{"compound": "trigonal BaRuPtO6", "space_group": "P312, #149", "system": "O_{i}^0, 27 atoms per supercell", "method": "DFT (r2SCAN)", "largest shift of a host atom [Å]": 0.807}
{"compound": "(110)-oriented tetragonal ScPt5Zn4 surface", "space_group": "P4/mmm, #123", "system": "6.1 Å thin film", "method": "DFT-PBEsol", "remark": "doubtful", "density of states within about 0.2 eV of the Fermi level [states/eV per atom]": 0.387}
{"compound": "monoclinic Pb3S2Se", "space_group": "C2/c, #15", "system": "As_{Se}, 1 out of 6", "method": "DFT-PBEsol", "remark": "doubtful", "substitution energy [eV]": 1.29}
{"compound": "monoclinic Ti2NbGe", "space_group": "P21/m, #11", "method": "PET-MAD-S 1.6 (machine-learned potential)", "bulk modulus [GPa]": 135}
{"compound": "orthorhombic Pt2B", "space_group": "Pnnm, #58", "method": "DFT (r2SCAN)", "lattice constant a [Å]": 4.257, "lattice constant b [Å]": 5.628, "lattice constant c [Å]": 3.277, "density [g/cm³]": 16.96, "mean distance to the nearest neighbour [Å]": 2.155, "shortest distance between two atoms [Å]": 2.155}
{"compound": "monoclinic Pb5SnS3Se3", "space_group": "Pm, #6", "system": "Sn_{Pb}^0 (site 2 of 5), relative to the pure elements, supercell of 24 atoms", "method": "DFT-PBEsol", "defect formation energy [eV]": 0.21}
{"compound": "cubic NaBi2", "space_group": "Fd-3m, #227", "method": "AM05", "remark": "doubtful", "density of states within about 0.4 eV of the Fermi level [states/eV per atom]": 0.549}
{"compound": "rhombohedral Ir2Cu3", "space_group": "R-3m, #166", "method": "r²SCAN+SOC", "density of states within about 0.2 eV of the Fermi level [states/eV per atom]": 0.622}
{"compound": "Zr2MoCu", "system": "slab model of the (110) surface, thickness t ≈ 7 Å", "method": "DFT (r2SCAN)", "density of states within about 0.2 eV of the Fermi level [states/eV per atom]": 0.992}
{"compound": "MgZn2P2", "system": "slab model of the (11-20) surface, thickness t ≈ 8 Å (ordered-cell indices), Cu substitution at the outermost Zn sites", "method": "hybrid DFT (HSE06)", "calculated band gap [eV]": 0.00}
{"compound": "(11-20)-oriented trigonal In3GaPAs3 surface", "space_group": "P3m1, #156", "system": "8.4 Å thin film", "method": "PBEsol+D3(BJ)", "calculated band gap [eV]": 1.31}
{"compound": "(110)-oriented tetragonal Mg3Y2Sc surface", "space_group": "P4/mmm, #123", "system": "7.8 Å thin film", "method": "DFT (r2SCAN)", "work function [eV]": 3.71}
{"compound": "cubic Rh7Sn", "space_group": "Fm-3m, #225", "system": "Sb_{Sn}, 1 out of 4", "method": "DFT (r2SCAN)", "density of states within about 0.4 eV of the Fermi level [states/eV per atom]": 1.044}
{"compound": "L12 TiPd3", "space_group": "Pm-3m", "system": "Ni substituting for Ti, 1 in 8", "method": "DFT-PBEsol", "spin polarisation near the Fermi level [%]": -19.90, "net spin moment of the cell [μB]": 1.2, "largest spin moment on one atom [μB]": 0.786}
{"compound": "(100)-oriented orthorhombic Ca2MgSe3 surface", "space_group": "Immm, #71", "system": "8.1 Å thin film", "method": "vdW-DF3-opt1", "electron affinity [eV]": 3.42}
{"compound": "monoclinic Sn3S4Te2", "space_group": "C2/m, #12", "method": "r²SCAN+D3(BJ)", "density of states within about 0.4 eV of the Fermi level [states/eV per atom]": 0.126, "highest zone-centre vibration of the computed cell [cm⁻¹]": 309.4}
{"compound": "tetragonal HfCoGe2", "space_group": "P4/nmm, #129", "method": "hybrid DFT (HSE06)", "density of states within about 0.4 eV of the Fermi level [states/eV per atom]": 0.303}
{"compound": "B4AlSbP2As2", "space_group": "Imm2", "method": "PET-MAD-S 1.6 (machine-learned potential)", "transverse speed of sound in a polycrystal [km/s]": 4.484, "elastic Debye temperature [K]": 597.1}
{"compound": "(10-10)-oriented trigonal Y3ZnGa2 surface", "space_group": "P-3m1, #164", "system": "8.6 Å thin film", "method": "DFT (LDA)", "remark": "doubtful: it includes the strain energy of another functional's geometry", "surface energy [J/m2]": 1.35}
{"compound": "BiGaSe3", "space_group": "P21/m", "system": "(010) surface, 3.9 Å film", "method": "DFT (r2SCAN)", "remark": "doubtful: it includes the strain energy of another functional's geometry", "surface energy [J/m2]": 0.16}
{"compound": "tetragonal SrHfPt", "space_group": "P4/nmm, #129", "method": "DFT (LDA)", "remark": "doubtful: it includes the strain energy of another functional's geometry", "energy of formation [eV/atom]": -0.74}
{"compound": "(001)-oriented monoclinic VP4 surface", "space_group": "C2/m, #12", "system": "9.8 Å thin film", "method": "DFT (r2SCAN)", "density of states within about 0.2 eV of the Fermi level [states/eV per atom]": 0.379}
{"compound": "rhombohedral Hf3TiAl8", "space_group": "R3m, #160", "system": "Zr_{Ti}, 1 out of 4", "method": "PET-MAD-S 1.6 (machine-learned potential)", "substitution energy [eV]": -0.71}
{"compound": "Pt2S3Se", "space_group": "C2/m", "system": "sheet, 2 layers", "method": "HSE06+D3", "electron affinity [eV]": 4.49}